DFT results

We ran r2SCAN on Pd2Cu2Ag2Au (C2/m, #12) and found that its mean Bader charge (Pd) is -0.16 e, its mean Bader charge (Cu) is 0.27 e, its mean Bader charge (Ag) is 0.08 e and its mean Bader charge (Au) is -0.38 e. We ran r2SCAN on KSr2Ta3O10 (P4/mmm, #123) and found that its mean Bader charge (K) is 0.91 e, its mean Bader charge (Sr) is 1.64 e, its mean Bader charge (Ta) is 2.97 e and its mean Bader charge (O) is -1.31 e. We ran r2SCAN on CdAmTiSbO7 (Imma, #74) and found that its mean Bader charge (Cd) is 1.36 e, its mean Bader charge (Am) is 2.12 e, its mean Bader charge (Ti) is 2.39 e, its mean Bader charge (Sb) is 3.10 e and its mean Bader charge (O) is -1.28 e. We ran r2SCAN on BaCa2Ga4 (Immm, #71) and found that its mean Bader charge (Ba) is 1.20 e, its mean Bader charge (Ca) is 1.37 e and its mean Bader charge (Ga) is -0.98 e. We ran r2SCAN on Na3Sr2TcO6 (C2/m, #12) and found that its mean Bader charge (Na) is 0.87 e, its mean Bader charge (Sr) is 1.55 e, its mean Bader charge (Tc) is 2.26 e and its mean Bader charge (O) is -1.33 e. We ran r2SCAN+rVV10 on C16H21AlClN (P-1, #2) and found that its mean Bader charge (N) is -1.25 e, its mean Bader charge (H) is 0.05 e, its mean Bader charge (Al) is 2.40 e, its mean Bader charge (C) is -0.09 e and its mean Bader charge (Cl) is -0.84 e. We ran r2SCAN on V2Fe3Si (P6_3/mmc, #194) and found that its mean Bader charge (V) is 0.97 e, its mean Bader charge (Fe) is -0.45 e and its mean Bader charge (Si) is -0.59 e. When C16H19NO3S (P2_1, #4) is calculated with r2SCAN+rVV10, the mean Bader charge (C) is 0.08 e, the mean Bader charge (H) is 0.05 e, the mean Bader charge (O) is -1.33 e, the mean Bader charge (N) is -1.38 e and the mean Bader charge (S) is 3.19 e.